Simulation summary

rigid-ion Morse (force field) gives MgSc₂SnO₆ in P3̄m1 a wavenumber of the lowest-lying optical phonon at the Brillouin zone centre (negative if imaginary) of 39.85 1/cm.